Simulation summary

[r2SCAN] amorphous InGaZnO_x (In/Ga/Zn molar ratio 1/4/1), Ga atom (bonded to 4 O; to 5 O without the defect; 2.30 Å from the defect) at an O vacancy with one H 3.1 Å away (charge -1; as H on metal; the missing O was bonded to 3 Ga; the metals nearest to the vacant site are Ga at 1.6 Å, Ga at 2.3 Å, Ga at 2.6 Å, Ga at 3.0 Å and Zn at 3.2 Å) (remark: such values missed their lab check; a learned potential made the glass; it may ionize in a larger cell; metals trap two of the electrons, and in HSE06 such forms are almost never as stable as charge +1; includes a lasting rearrangement of the glass): ⁷¹Ga quadrupole coupling C_Q (eQV_zz/h) = -11.8 MHz, asymmetry parameter of the nuclear quadrupole interaction = 0.36
[PBEsol on HSE06 geometries] baddeleyite-type hafnium oxide, zirconium–tantalum defect pair (Zr_Hf–Ta_Hf), charge -1, spin 1, about C1 symmetry: total hafnium spin population = 0.29 electrons, total oxygen spin population = 0.60 electrons, total tantalum spin population = 1.01 electrons, total zirconium spin population = 0.10 electrons
[HSE06 ΔSCF on r2SCAN+rVV10 geometries] GaN(0001), with OH on three in four of the top Ga atoms and H2O on the rest, C atom (in C2H6Al; bonded to 3 H and Al; one of 2 alike) of the adsorbed product of the step O-H* + AlMe3 → O-AlMe2* + CH4, coverage 0.95 per nm² (remark: not checked against measurements; the slab has an unscreened polarization field; the surface is metastable, as it has a lower form; the product may have lower forms): C 1s binding energy shift relative to C bonded to 3 H and Al in gas-phase trimethylaluminum = -1.53 eV
[HSE06 ΔSCF on r2SCAN+rVV10 geometries] bare Si(111), with adatoms and rest atoms (2×2), surface Si atom (bonded to 3 Si, and to C of the adsorbate; 1.0 Å below the adsorbate-free surface's top heavy atom) beside intact adsorbed aniline, coverage 0.65 per nm² (remark: the real surface's full reconstruction is left out): binding energy Eb of the silicon 2p3/2 level with respect to the vacuum level of the surface without adsorbates (calibrated to one measured line) = 104.29 eV, binding energy offset of the silicon 2p3/2 photoemission peak from the substrate's own peak = 0.19 eV
[r2SCAN+rVV10] α-cristobalite SiO2(101) surface with 4.9 single silanol groups per nm², band of the rock of CH3 bonded to Mo (mixed with the Mo-C stretch of CH3 bonded to Mo; the lower in wavenumber of 2 such; one mode per cell) at the reacting site after the step O-MoCl4* + AlMe3 → O-MoMeCl3* + AlMe2Cl (earlier: MoCl5 binds at O-H and loses Cl as HCl), 1.6 nm² cell (remark: such values missed their lab check in r2SCAN+rVV10; the product may have lower forms): band position (harmonic approximation) = 643 cm⁻¹, harmonic wavenumber ν̃ of the deuterated analogue (D instead of H) = 532 cm⁻¹
[rev-vdW-DF2] clean rutile SnO2(110), ordered monolayer of the carboxylic acid C9H18O2 (R-COOH → RCOO* + H*, R = octyl, H* on a surface anion), 2.33 molecules per nm², 1 per cell (remark: not checked against measurements; sensitive to the slab's thickness): energy change per molecule on reaction of the gas with the uncoated surface (negative if energy is released) = -3.03 eV, area-normalised energy of reaction between the uncoated substrate and the vapour (negative when exothermic) = -7.1 eV/nm²
[r2SCAN] TiAl (titanium aluminide) (space group P4/mmm, tetragonal), freestanding 1.16-nm-thick (111)-oriented thin film, indices of the four-atom cell, 5 atomic layers (remark: magnetic here, unlike the bulk, perhaps spuriously): highest atom-resolved magnetic moment = 1.14 Bohr magnetons, lowest signed atom-resolved magnetic moment (positive along the largest moment) = -0.73 Bohr magnetons, net magnetic moment per 10-atom cell (sum of atomic moments) = 2.06 Bohr magnetons
[RPBE//rev-vdW-DF2] AlF3 adsorbed on Al-terminated D023-ZrAl3(110) (remark: the same calculation in rev-vdW-DF2 missed its lab check): adsorption energy ΔE_ads (exothermic negative) = -1.73 eV, formation energy relative to Al(s), HF(g) and H2(g) = -5.24 eV
[r2SCAN with a full core hole] amorphous In-Ga-O with In:Ga = 1:1, O atom (of a hydroxyl; neighbours Ga at 1.87 Å (which has 4 O), In at 2.16 Å (5 O); H at 0.996 Å; 1.0 Å from the defect) at interstitial H (charge +1; as a hydroxyl; nearest metals Ga at 2.3 Å, Ga at 2.5 Å, In at 2.7 Å, In at 2.8 Å and Ga at 3.3 Å), 1 eV broadening, energy scale calibrated to ZnO's measured peak (remark: not checked against measurements; a learned potential made the glass; includes a lasting rearrangement of the glass): oxygen K-edge photoabsorption cross section at peak 1 of 2 = 1.27 Mb, O K-edge absorption cross section at the 2nd of 2 peaks = 0.39 Mb
[HSE06] hexagonal lanthanum oxide (space group P-3m1, trigonal), carbon replacing oxygen (C_O), charge 0, spin 1, on the O site with 6 La at a mean 2.73 Å, about C2h symmetry, nucleus: C with 6 La at 2.79 to 2.80 Å and 6 O at 3.13 to 3.20 Å, part of the defect and with the most spin: smallest-magnitude principal value of the ¹³C hyperfine tensor = 40.0 MHz, intermediate-magnitude principal value of the ¹³C hyperfine tensor = 43.0 MHz, A(¹³C) principal value (largest in magnitude) = -50.9 MHz, core-polarization contribution to the ¹³C isotropic hyperfine coupling constant = -73.7 MHz
[PBE0-D3(BJ)//ωB97X-D3(BJ)] gas-phase ion-pair formation e⁻ + ZrCl(NMe2)2 → ZrCl(NMe2)⁻ + NMe2⁺ (rearranged) + e⁻ (remark: not checked against measurements): thermodynamic energy threshold E_thr at 0 K = 9.09 eV
[HSE06] tetragonal barium titanate (space group P4mm, tetragonal), selenium replacing oxygen (Se_O), on the 1b site with 2 Ti neighbours at a mean 2.05 Å (remark: the perfect host is probably unstable at 0 K): r_min(Se–O), charge state q = +4 = 1.75 angstrom, selenium displacement from the lattice site in the +4 charge state = 0.97 angstrom, r_min(Se–O), charge state q = +2 = 1.85 angstrom, selenium displacement from the lattice site in the +2 charge state = 0.16 angstrom, r_min(Se–Ti), charge state q = 0 = 2.35 angstrom, selenium displacement from the lattice site in the 0 charge state = 0.09 angstrom
[r2SCAN] initially bare Ge(100), with buckled dimers (p(2×2)), then modified (added Cl: 12.5 per nm²), recoil ejection of GeCl2 from the surface, kick along the outward normal to the group GeCl2 as a whole, which has 2 Ge-Ge bonds to the surface and whose Ge lies 1.46 Å below the highest atom, 1.28 nm² cell at 0 K (remark: this method missed its lab check on differences between elements' cohesive energies): unrelaxed removal energy of neutral GeCl2 (all atoms fixed) = 2.28 eV
[PW6B95-D3(BJ)//ωB97X-D3(BJ)] the gas-phase ligand exchange AlH(CH3)2 + Si(CH3)3(N(CH3)2) → Al(N(CH3)2)(CH3)2 + SiH(CH3)3 (remark: not checked against measurements): Δ‡H at 298 K (singlet PES, referenced to separated reactants) = -20.6 kJ/mol
[r2SCAN] ZnO (zinc oxide), arsenic replacing oxygen (As_O), net spin 1 μB at charge +4 and 0 μB at charge +3 (remark: it has rearranged away from the named sites; one charge is never the lowest (negative U); the same atoms are lower as another defect; an unsure charge correction; one charge would lose its carrier to a band; such energies were too low in their lab check): photon energy of vertical emission on electron capture at charge +4, if radiative = 0.76 eV, vertical absorption energy for exciting a valence band electron to the defect at charge +4 = 0.50 eV
[RPBE//rev-vdW-DF2] the reaction CH3OH* → CH3O* + H* on Rh(211) precovered with 2.8 CH2CHCH2 per nm², 1.07 nm² cell: ETS − E(separately adsorbed products) = 0.93 eV, ETS(covered) − ETS(clean), both relative to the gas phase = 0.58 eV